Formula & System & Theory & Remark & Mean bond distance of the stretching bonds [Å] \\
\hline
hydroxylated α-cristobalite SiO$_2$(101) (single silanols, 4.9 OH/nm²) & band of the O-H stretch of weakly hydrogen-bonded OH bonded to Ru and Si (one mode per cell) at the reacting site after the step O-H* + Ru(EtCp)(dmpd) → O-Ru(dmpd)* + EtCpH (dmpd = 2,4-dimethylpentadienyl), computational cell 1.6 nm² in area & rev-vdW-DF2 & the product may have lower forms & 0.984 \\